orthorhombic La3Co3Ni3As5P in Cmme, #67, near pair by HSE06 → density of states within about 0.4 eV of the Fermi energy 0.354 states/eV per atom
monoclinic TaTi3Cu6Ga2 in Cm, #8 by vdW-DF-C09 (remark: doubtful: it includes the strain energy of another functional's geometry) → excess enthalpy over a mechanical mixture of Cmmm Ti2Cu3Ga and Cmmm Ta2Cu3Ga 9.613 meV atom⁻¹
cubic Pt7Ag in Fm-3m, #225 by PBEsol → density of states within about 0.4 eV of the Fermi energy 1.167 states/eV per atom
monoclinic Cu2TiTe3 in P2_1/m, #11, free-standing 2D crystal, 1L by HSE06+D3(BJ) (remark: doubtful) → calculated electronic band gap 0.46 eV
tetragonal CoAgCu6 in P4/mmm, #123 by PBEsol+DMFT → maximum dynamically screened moment of a d shell in the paramagnetic state 1.282 μ_B, largest equal-time local magnetic moment of any d shell 1.694 μ_B
orthorhombic GeSeTe in I2_12_12_1, #24 by PBEsol → calculated electronic band gap 0.28 eV
SnO2, free-standing 2D crystal by PBEsol → EA 5.57 eV
NiSn3 in P63/m by r2SCAN+rVV10 → density of states within about 0.2 eV of the Fermi energy 0.360 states/eV per atom
Sn2S3Te in P3m1, Al substituting for Sn (next to 3 S and 3 Te), 1 in 8 by rev-vdW-DF2 → density of states within about 0.4 eV of the Fermi energy 0.264 states/eV per atom
orthorhombic MgScZn3 in Cmcm, #63, (001) surface plane, d_slab = 8.7 Å by HSE06 → work function Φ 4.22 eV
monoclinic InAlPSb in Cc, #9, (010) surface plane, d_slab = 17.0 Å by PBEsol+D3(BJ) → EA 3.93 eV
Sr2Ir4InSb3 in C222, Sn substituting for Sb (4-fold site), 1 in 9 by optB88-vdW (remark: doubtful: it includes the strain energy of another functional's geometry) → ΔE_sub -0.02 eV
nine-layer rhombohedral BaRuO3 by r2SCAN+rVV10 (remark: doubtful: the average over energy may be far from the value at the Fermi level itself, and can even change the other way) → density of states within about 0.4 eV of the Fermi energy 0.592 states/eV per atom
MgCd4Te5 in R3m, (11-20) surface, 4.6 Å film by HSE06 → calculated smallest direct gap 2.897 eV
Ni6CuAl5 in C2/m, Fe substituting for Ni (next to 7 Al, 1 Cu and 6 Ni), 1 in 12 by HSE06 → ΔE_sub 1.82 eV
YFe6Si6 in P6/mmm by PBEsol → E_f -0.58 eV per atom